Y3CoAl in C2/m by r2SCAN → quadrupole coupling size (Al) 3.63 MHz, highest NQR line (Al) 0.996 MHz